At the RPBE//r2SCAN+rVV10 level, the removal of one surface atom as CH4(g) on 4H-SiC(0001), with one H on each top Si atom, after adsorbing 4.1 H per nm² (0.98 nm² cell) (remark: not checked against measurements; a rebuilt layer, which a real surface needn't reach; an upper bound; on the hexagonally stacked one of this polytype's two terraces) shows a ΔE_removal at the most favorable site found, with any ligands drawn from the surface of 1.38 eV.
At the transition-state theory on optB88-vdW//r2SCAN+rVV10 level, the reaction [C2H3O2]* + HfCp2Cl2 → Cl* + [C2H3O2]Hf(C5H5)2Cl (HfCp2Cl2 = dichlorobis(cyclopentadienyl)hafnium) at a full inhibitor layer of acetic acid (bound by AcOH + NH2* → C2H3O2* + NH3; 4.3 per nm²), less one molecule per cell, on amorphous Si3N4 with 4.3 NH2 and 4.3 NH per nm² (1.16 nm² cell, gas at 10 Pa) (remark: not checked against measurements; its edge-sharing tetrahedra may be unusually reactive; one patch of a glass that a learned potential made; the slab has a lower form; with estimated vibrations) shows an Arrhenius activation energy of the reaction from the adsorbed state at 250 °C of 2.48 eV, a log10(k/s⁻¹) from the adsorbed state at 250 °C of -12.6, a lg(k_rev/s⁻¹), T = 250 °C of -6.4, an Arrhenius activation energy for desorption of the gaseous product at 250 °C of 1.02 eV, a log10 k_des (k_des in s⁻¹) for the gaseous product at 250 °C of 10.1 and a log10 of the reactive sticking probability at 250 °C of -19.3.
At the HSE level, a Cr interstitial in tetragonal hafnium dioxide (remark: this charge state isn't settled) shows a closest chromium–oxygen distance, charge state +6 of 1.73 Å, a closest chromium–oxygen distance, charge state +5 of 1.77 Å, a closest chromium–oxygen distance, charge state +3 of 1.92 Å, a closest chromium–oxygen distance, charge state +1 of 2.04 Å and a closest chromium–oxygen distance, charge state 0 of 2.03 Å.
At the HSE06 ΔSCF on r2SCAN geometries level, a Si-for-Zr substitution complexed with a native O interstitial in monoclinic zirconium oxide (P21/c) (charge 0, atom: Zr with 8 O at 2.07 to 2.44 Å, 2.4 Å from the defect) (remark: such values missed their lab check, which had only other elements) shows a Zr 3d XPS chemical shift relative to the defect-free host of 0.00 eV.